| Crystal | Space group | Case | Theory | Remark | Result |
|---|---|---|---|---|---|
| NaAu3GeTe4 | #215 | - | rMS-RPBEl | - | enthalpy of formation -0.05 eV/atom |
| Ti3Re8Al | #156 | biaxial ε∥ = +3%, (0001) plane | SOGGA | doubtful: the average over energy may be far from the value at the Fermi level itself, and can even change the other way | electronic DOS in a window of about ±0.4 eV centered on the Fermi energy 0.852 states/eV per atom |
| CeCu2Si2 | I4/mmm | - | PET-OMat-S (machine-learned potential) | - | enthalpy of formation -0.57 eV/atom |
| CsZn2I5 | #5 | - | GAM | - | Debye characteristic temperature from elastic data 84.58 K |
| PtBiSe | Pmn21 | +0.75% shear strain between [001] and [100] | r²SCAN | - | mean nearest-neighbor separation 2.644 Å; shortest Pt–neighbor distance in the first coordination shell 2.594 Å; first-shell Pt bond distance (max.) 2.748 Å |
| CdHg5S5Se | #156 | - | PET-OMAD-S (machine-learned potential) | - | shear modulus (VRH average) 13.84 GPa; polycrystalline Young's modulus (Hill) 38.40 GPa; C11 76.16 GPa; C12 51.23 GPa; C13 40.78 GPa; C33 91.77 GPa |
| Au3Ni5 | #119 | - | TM | - | calculated band gap Eg 0.00 eV |
| MnRuFeAl | #216 | - | PBEsol | not the ground state | C12 160.1 GPa; C44 163.4 GPa; maximum site-projected spin moment 2.370 Bohr magnetons; isotropic Poisson ratio (VRH) 0.255; polycrystalline longitudinal sound velocity 6.899 km s⁻¹; transverse sound velocity vt of the polycrystalline aggregate 3.955 km s⁻¹ |